In the lab, unstrained CoPd3 (phase not stated) shows a saturation moment per atom of 0.85 μB (extrapolated to 0 K and infinite field, magnetic induction). Within SCAN, CoPd3 in P6_3/mmc (at the lattice parameters of CoNi3) is found to have a net magnetization of 0.78 Bohr magnetons per atom.
CoCu in P-6m2 was studied in LDA, where its net magnetization equals 0.75 Bohr magnetons per atom.
Within r2SCAN, Na4VTeO6 in P-1 is found to have a net magnetization of 0.00 Bohr magnetons per atom.
Within revPBE, Cu2HfVO4 in P4/mmm is found to have a net magnetization of 0.30 Bohr magnetons per atom.
Within optB86b-vdW, Ti3CrN4 in C2/m is found to have a net magnetization of 0.13 Bohr magnetons per atom.
Within r2SCAN, MgAg2NiF7 in Imma is found to have a net magnetization of 0.00 Bohr magnetons per atom.
MnNbCl6 in P-31m was studied in LDA, where its net magnetization equals 0.50 Bohr magnetons per atom.
VPtTe4 in P2/m was studied in LDA, where its net magnetization equals 0.25 Bohr magnetons per atom.
CoNi5O6 in P-3m1 (+1.2% (0001) biaxial strain) was studied in PBEsol, where its net magnetization equals 0.08 Bohr magnetons per atom.
beta-Cu2P2O7 in C2/m was studied in PBE+U+D3(BJ) (remark: not the ground state), where its net magnetization equals 0.18 Bohr magnetons per atom.
HfTi2VO8 in P2 (ε_[010] = -1%, uniaxial) was studied in PBE, where its net magnetization equals 0.08 Bohr magnetons per atom.
Within PBE, B2 zirconium cobalt is found to have a net magnetization of 0.47 Bohr magnetons per atom.
Within PBE, Mg4ReN4 in P-43m (+3% (001) biaxial strain) is found to have a net magnetization of 0.22 Bohr magnetons per atom.
Within AM05, Co3Pt3PdZn in P4mm is found to have a net magnetization of 0.83 Bohr magnetons per atom.
Within PBE, TiVO4 in Imm2 is found to have a net magnetization of 0.17 Bohr magnetons per atom.
MnPTe3 in R-3 was studied in rev-vdW-DF2, where its net magnetization equals 0.33 Bohr magnetons per atom.
LaEuP2O8 in I-4m2 (+1% (110) biaxial strain) was studied in PBEsol, where its net magnetization equals 0.50 Bohr magnetons per atom.
Within LDA, HMnSe2 in Cmcm is found to have a net magnetization of 0.90 Bohr magnetons per atom.
Within r2SCAN+rVV10, chromium nitride in I4/mmm is found to have a net magnetization of 0.00 Bohr magnetons per atom.
Within PBEsol, HfZrCrN3 in P3m1 (+0.75% uniaxial strain along [1-100]) is found to have a net magnetization of 0.00 Bohr magnetons per atom.
Experiment gives Fe (bcc, Im-3m) a saturation moment per atom of 2.219 μB (extrapolated to 0 K). Fe in Fm-3m was studied in PBEsol (remark: doubtful), where its net magnetization equals 0.42 Bohr magnetons per atom.
Na4VSiF12 in R-3m was studied in optB86b-vdW, where its net magnetization equals 0.06 Bohr magnetons per atom.
VSn2S3Se3 in P3m1 was studied in revPBE, where its net magnetization equals 0.11 Bohr magnetons per atom.
Within vdW-DF-cx, Ta3VS10 in P4mm is found to have a net magnetization of 0.06 Bohr magnetons per atom.